* amorphous HfO2 with 6.7 OH per nm², (cyclopentadienyl)tris(dimethylamido)zirconium adsorbed on a full inhibitor layer of butanethiol (bound by BuSH + OH* → C4H9S* + H2O; 3.3 per nm²), 1.19 nm² cell: transition-state theory on ωB97M-V//r2SCAN+rVV10 (remark: not checked against measurements; one patch of a glass that a learned potential made; with estimated vibrations) activation energy of non-dissociative desorption at 250 °C (Arrhenius) 0.88 eV, common logarithm of k_des in s⁻¹ for the molecularly adsorbed species leaving intact at 150 °C 8.5, common logarithm of k_des in s⁻¹ for the molecularly adsorbed species leaving intact at 250 °C 10.5, common logarithm of k_des in s⁻¹ for the molecularly adsorbed species leaving intact at 350 °C 11.8
* non-crystalline SiO₂ with 4.1 surface OH groups per square nanometer, TiBr4 adsorbed on a full inhibitor layer of (dimethylamino)trimethylsilane (bound by SiMe3(NMe2) + H* → SiC3H9* + C2H7N; 2.8 per nm²), less one molecule per cell,, simulation cell cross-section 1.45 nm²: optB88-vdW//r2SCAN+rVV10 (remark: not checked against measurements; one patch of a glass that a learned potential made; the slab has a lower form) molecular ΔE_ads (negative for binding) -0.70 eV
* bare TiN(100), reaction [C4H9S]* + ZnEt2 → Et* + [C4H9S]ZnEt (ZnEt2 = diethylzinc) at a full inhibitor layer of butanethiol (bound by BuSH → C4H9S* + ½ H2; 5.6 per nm²), 1.78 nm² cell, gas at 10 Pa: transition-state theory on r2SCAN+rVV10 (remark: not checked against measurements; from a constrained structure, not a true saddle; in the adsorbed product the ligand only bridges to the surface; the products lie above the transition state; the reference layer relaxed to a lower form; the top may be a constrained point on the way into the layer; with estimated vibrations) decadic logarithm of the reverse reaction rate constant, k in s⁻¹, at 250 °C 10.2
* clean W(110), reaction MoCl5 → MoCl5* (between the inhibitors) at a full inhibitor layer of butanethiol (bound by BuSH → C4H9S* + ½ H2; 6.1 per nm²), less one molecule per cell,, 10 Pa gas pressure, 1.48 nm² cell: transition-state theory on r2SCAN+rVV10 (remark: not checked against measurements; from a constrained structure, not a true saddle; the inhibitors move aside, over an unknown barrier; the reference layer relaxed to a lower form; the top may be a constrained point on the way into the layer; with estimated vibrations) decadic logarithm of the reverse reaction rate constant, k in s⁻¹, at 400 °C -7.0, log10 γ (γ = reaction probability per collision) at 400 °C 0.0
* bare Ru(0001), HfCl4 adsorbed on a full inhibitor layer of p-toluidine (bound by toluidine → C7H8N* + ½ H2; 1.9 per nm²), less one molecule per cell,, 1.57 nm² cell: transition-state theory on r2SCAN+rVV10 (remark: not checked against measurements; with estimated vibrations) activation energy of non-dissociative desorption at 250 °C (Arrhenius) 3.03 eV, log10 of the desorption prefactor of the molecularly adsorbed species in s⁻¹ at 250 °C 17.6, common logarithm of k_des in s⁻¹ for the molecularly adsorbed species leaving intact at 150 °C -18.6, common logarithm of k_des in s⁻¹ for the molecularly adsorbed species leaving intact at 250 °C -11.6, common logarithm of k_des in s⁻¹ for the molecularly adsorbed species leaving intact at 350 °C -7.0